DFT results

MnNiAc2O6 (space group C2/m)
functional: HSE06
calculated least direct gap: 3.31 eV
calculated band gap with spin-orbit coupling: 2.37 eV

GaIr6Sc5 (space group Immm)
functional: r2SCAN
calculated band gap with spin-orbit coupling: 0.00 eV

Ta3O8 (space group Pmma)
functional: r2SCAN
mean Bader charge (Ta): 3.08 e
mean Bader charge (O): -1.16 e

Sn3Pd2IrLa3 (space group P-62m)
functional: r2SCAN
mean Bader charge (La): 1.46 e
mean Bader charge (Ir): -1.45 e
mean Bader charge (Pd): -1.21 e
mean Bader charge (Sn): -0.17 e